Ca6O2Se3 [C2/m, no. 12], +0.5% biaxial strain in the (001) plane; hybrid DFT (HSE06); computed energy gap: 0.69 eV
BeAg2GeTe3Se [P1], +3% biaxial strain in the (001) plane; hybrid DFT (HSE06); computed energy gap: 1.26 eV